compound & space group & theory & reflectance at a wavelength of 450 nm [%] & reflectance at a wavelength of 550 nm [%] & reflectance at a wavelength of 633 nm [%] & reflectance at a wavelength of 650 nm [%] \\
\hline
Sr₂NiPt₃Sn₄ & P4̄m2 & r2SCAN & 52 & 58 & 62 & 63 \\
Zr₃NiIr₂Zn₂Ga & Amm2 & r2SCAN & 55 & 55 & 53 & 52 \\
Y2Au3Al4Si2 & Cmmm & r2SCAN & 43 & 47 & 53 & 55 \\
HoAuSn & P63mc & r2SCAN & 56 & 56 & 55 & 54 \\
Tl₃(SeO₄)₂ & R3̄m & r2SCAN+rVV10 & 14 & 13 & 11 & 11 \\
MgRuGa & I4mm & r2SCAN & 48 & 45 & 41 & 42 \\
V2CP MAX phase & P63/mmc & r2SCAN & 44 & 52 & 52 & 52 \\
NbV₂Rh₃ & P4/mmm & r2SCAN & 65 & 64 & 64 & 64 \\
Y3Mg3Pd2Ag & P-62m & r2SCAN & 52 & 62 & 65 & 64 \\
YbCd(OH)₂Br₂ & P3m1 & r2SCAN+rVV10 & 11 & 12 & 12 & 11 \\
Y₂RuSnSi & C2/m & r2SCAN & 46 & 44 & 44 & 43 \\
La₂PdPtZn₄ & Amm2 & r2SCAN & 54 & 56 & 56 & 55 \\
Ti6AlSn & P-6m2 & r2SCAN & 51 & 55 & 56 & 55 \\
Y₈GaSe₄S₃ & R3̄m & r2SCAN & 23 & 33 & 44 & 46 \\
Sr2Ca2Zn & I4/mmm & r2SCAN & 45 & 71 & 75 & 76 \\
YZrP₂ & R3̄m & r2SCAN & 39 & 33 & 31 & 30 \\
Sr₂Rh₄Sb₃ & Cmce & r2SCAN & 40 & 50 & 50 & 50 \\
SrYNi₂Ge₄ & Amm2 & r2SCAN & 40 & 44 & 43 & 44 \\
Mg₆Pd₁₆Si₇ & Fm3̄m & r2SCAN & 48 & 61 & 65 & 66 \\
TiMoSi & Pnma & r2SCAN & 50 & 55 & 56 & 55 \\
Y2TaPt3Si4 & P-4m2 & r2SCAN & 47 & 50 & 54 & 54 \\
CrFe₄Ir & F4̄3m & r2SCAN & 59 & 53 & 58 & 60 \\
TaRhIrPt & Pmmm & r2SCAN & 60 & 61 & 55 & 54 \\
Li₅Ni₃N₃ & P6̄2m & r2SCAN & 45 & 45 & 46 & 46 \\
Rh₂Ir₉Pt & P4/mmm & r2SCAN & 77 & 75 & 77 & 77 \\
La4AgGa3 & P4/mmm & r2SCAN & 58 & 59 & 58 & 59 \\
YZr₅ & P6̄2m & r2SCAN & 62 & 61 & 62 & 61 \\
Hf₂GeSb₃ & P4̄m2 & r2SCAN & 52 & 54 & 52 & 51 \\
Sc₃Cu₈In & P3m1 & r2SCAN & 53 & 57 & 59 & 60 \\
Zr₄NiGe & I422 & r2SCAN & 53 & 51 & 58 & 60 \\
Pt₂AuGa₄ & C2/m & r2SCAN & 47 & 51 & 59 & 61 \\
Ta₆CrGa₂ & P6̄2m & r2SCAN & 51 & 54 & 56 & 58 \\